DFT results

* monoclinic Zr₂MnSi₂ (C2/m): r²SCAN (remark: metallic, and in good metals electrons carry most of the heat) Pugh's ductility index (B/G) 1.42, longitudinal speed of sound 6.70 km/s, sound velocity v_T (shear mode) 4.04 km/s, average sound velocity 4.46 km/s, T_D 519 K, amorphous limit of the lattice thermal conductivity 1.3 W/m·K